Simulation summary

Compound  Symmetry  System  Functional  Remark  Result  observed
TaTiSi2  Cmmm  on the lattice of ZrTiSi2  LDA (VWN)  doubtful  average band velocity magnitude at E_F 4.017 10⁵ m/s  -
hexagonal MoPBr  #187  -  PBE+D3(BJ)  -  crystal density 6.435 g/cm3; average nearest-neighbor distance 2.533 Å; unit cell dimension a 3.185 Å; c lattice constant 12.15 Å; average distance from the P site to its 3 nearest neighbors 2.436 Å  -
rhombohedral InGa5N6  #146  -  DFT-PBEsol  -  crystal density 6.317 g/cm3; average nearest-neighbor distance 1.961 Å; unit cell dimension a 5.616 Å; c lattice constant 15.81 Å; average distance from the In site to its 4 nearest neighbors 2.121 Å  -
Hf5CAs4  R-3m  -  DFT-PBEsol  -  atomic volume 17.7 Å^3/atom  -
hexagonal Zn2Co3O8  #186  under biaxial strain of +0.5% in the (0001) plane  SevenNet-0+D3(BJ) (machine-learned potential)  -  atomic volume 9.9 Å^3/atom  -
Al4PAs2Sb  Pmm2  +3% biaxial strain in the (001) plane, other dimensions held  DFT-PBEsol  -  E_strain 19.37 meV atom⁻¹; average in-plane normal stress (+ tensile, − compressive) 4.147 GPa  -
rhombohedral ordered GaTe0.5Se0.5  #160  under biaxial strain of -0.75% in the (0001) plane  PBE+D3(BJ)  -  E_strain 1.008 meV atom⁻¹; average in-plane normal stress (+ tensile, − compressive) -0.712 GPa  -
monoclinic ordered Ga2Se1.5Te1.5  #6  -  DFT-PBEsol  -  heat of formation -0.33 eV atom⁻¹  -
zirconium chloronitride  -  2D slab, +1.2% in-plane biaxial strain  DFT-PBEsol  -  VBM depth below vacuum 6.53 eV  -
orthorhombic ordered AlP0.4As0.6  #44  -  rSCAN  doubtful: it includes the strain energy of another functional's geometry  heat of formation -0.69 eV atom⁻¹  -
rhombohedral lanthanum iron oxide  #167  NM calculation  DFT-PBE  -  unit cell dimension a 5.491 Å; c lattice constant 13.07 Å; crystal density 7.087 g/cm3; average nearest-neighbor distance 2.043 Å  LaFeO3 (perovskite, Pnma): density 6.631 g/cm³ (from unit-cell volume)
TiO2  Fd-3m  -1.6% uniaxial strain along [001]  PET-MAD-S 1.6 (machine-learned potential)  -  E_strain 0.575 meV atom⁻¹; uniaxial stress (tension positive) -0.454 GPa  -
tetragonal ZnCd3Pb2Se6  #123  -  DFT-PBEsol  -  density of states within about 0.4 eV of the Fermi energy 0.201 states/eV per atom  -
orthorhombic Al2Co  #65  -  DFT-PBE  without LO-TO splitting  highest optical phonon frequency at Γ 467 cm^-1  -
tetragonal ordered NaCl0.2Br0.8  #139  -  DFT-PBE  -  electron band mass 0.34 mₑ  -
orthorhombic Sn2SiGe3  #44  +1% equibiaxial strain in (001), other strain components zero  DFT-PBEsol  -  average nearest-neighbor distance 2.538 Å; shortest bond length from Ge to its first coordination sphere 2.481 Å; first-shell Ge bond distance (max.) 2.640 Å  -